Calculations on SrTiF5 (space group C2/c, no. 15) with DFT-HSE06 yield a volume of 16.7 Å3/atom.
Calculations on CaPt2Zn3 (space group P6/mmm, no. 191) with DFT-HSE06 yield a ΔHf of -0.73 eV per atom.